Calculated properties

r2SCAN gives a TiTaMo3(010) slab [Fmm2] (9.1 Å thick film) a surface energy σ of 2.62 J m-2.
PET-OMAD-S (machine-learned potential) predicts that the (001) surface of Ta6WMo5 [Immm] (20.3 Å film) has a surface energy σ of 2.90 J m-2.
PET-OMat-S (machine-learned potential) gives a SrMg2InGe(100) slab [I4mm] (9.1 Å thick film) a surface energy σ of 0.70 J m-2.
r2SCAN+rVV10 predicts that a TlSe-type In0.5Ga0.5Te(100) slab (12.4 Å thick film) has a surface energy σ of 0.31 J m-2.
PBEsol predicts that a Hf2ZrRhAu2Al3(010) slab [Amm2] (5.8 Å thick film) has a surface energy σ of 2.15 J m-2.
MS0 predicts that a Cu2HgSiS3Se(010) slab [Cm] (3.9 Å thick film) (remark: doubtful: it includes the strain energy of another functional's geometry) has a surface energy σ of 0.32 J m-2.
r2SCAN gives the (11-20) surface of Fe6Co [R-3] (10.5 Å film) (remark: doubtful: it includes the strain energy of another functional's geometry) a surface energy σ of 2.71 J m-2.
PET-OMat-S (machine-learned potential) predicts that a Zr2PtGe(010) slab [P21/m] (3.9 Å thick film) has a surface energy σ of 1.67 J m-2.
PBEsol predicts that a Pt3Cu4(100) slab [C2/m] (5.2 Å thick film) has a surface energy σ of 1.95 J m-2.
PBEsol gives a PdCu2(001) slab [I4/mmm] (17.8 Å thick film) a surface energy σ of 1.97 J m-2.
PET-OMAD-S (machine-learned potential) gives an ordered Ba1.5Sr1.5Mg(010) slab [Immm] (8.9 Å thick film) a surface energy σ of 0.31 J m-2.
r2SCAN gives a Hf4NiSn(101) slab [P4/mcc] (8.4 Å thick film) a surface energy σ of 1.70 J m-2.
LDA gives a GaAl4PAs4(010) slab [Cm] (4.0 Å thick film) (remark: doubtful: it includes the strain energy of another functional's geometry) a surface energy σ of 0.76 J m-2.
PBEsol gives a La6Co2N(010) slab [C2/m] (5.7 Å thick film) a surface energy σ of 0.78 J m-2.
r2SCAN+SOC predicts that an AgInSn2(110) slab [P4/mmm] (7.0 Å thick film) has a surface energy σ of 0.36 J m-2.
SCAN+rVV10 predicts that a CdSiN2(010) slab [Pna21] (10.0 Å thick film) (remark: doubtful: it includes the strain energy of another functional's geometry) has a surface energy σ of 2.11 J m-2.